Simulation summary

HSE06 ΔSCF on r2SCAN+rVV10 geometries predicts that a surface Si atom (bonded to 3 Si, and to Zr of the adsorbate; 0.3 Å above the adsorbate-free surface's top heavy atom) beside reacted ZrCl4 (split into Cl3Zr (on Si) and Cl (on Si)) on bare Si(111) reconstructed 2×2 with adatoms and rest atoms (surface coverage 0.65 nm⁻²) (remark: its lab check passed, but had no case like this; the real surface's full reconstruction is left out; other products may be lower) has a core-level Si 2p3/2 binding energy (from the vacuum level of the adsorbate-free surface, calibrated to one measured line) of 104.57 eV and a core-level Si 2p3/2 binding-energy shift (relative to the substrate's own line) of 0.47 eV.

r2SCAN ΔSCF on r2SCAN+rVV10 geometries predicts that a surface Si atom (bonded to 3 N, and to N of the adsorbate; 0.3 Å below the adsorbate-free surface's top heavy atom; one of 3 alike) beside intact adsorbed ZrCp(NMe2)3 on bare β-Si3N4(0001) (coverage 0.67 per nm²) (remark: its lab check passed, but had no case like this; the surface is metastable, as it has a lower form; partly dissociated, with a bond stretched by over 18%) has a core-level Si 2p3/2 binding energy (from the vacuum level of the adsorbate-free surface, calibrated to one measured line) of 107.03 eV, a core-level Si 2p3/2 binding-energy shift (relative to the substrate's own line) of 0.22 eV, an initial-state part of the Si 2p3/2 shift (relative to the substrate's own line) of 0.30 eV and a final-state (screening) part of the Si 2p3/2 shift (relative to the substrate's own line) of -0.08 eV.

r2SCAN ΔSCF on r2SCAN+rVV10 geometries predicts that a surface Si atom (bonded to 3 Ge, and to F of the adsorbate; 2.7 Å below the adsorbate-free surface's top heavy atom) beside reacted ClF3 (split into Cl (on Si) and 3 × F (on Si)) on (100) surface of Si0.5Ge0.5 with each dimer capped by OH at silicon and H at germanium, the groups alternating sides along the row (surface coverage 0.82 nm⁻²) (remark: one random arrangement of the alloy; other products may be lower) has a core-level Si 2p3/2 binding energy (from the vacuum level of the adsorbate-free surface, calibrated to one measured line) of 104.72 eV, a core-level Si 2p3/2 binding-energy shift (relative to the substrate's own line) of 1.09 eV, an initial-state part of the Si 2p3/2 shift (relative to the substrate's own line) of 0.78 eV and a final-state (screening) part of the Si 2p3/2 shift (relative to the substrate's own line) of 0.31 eV.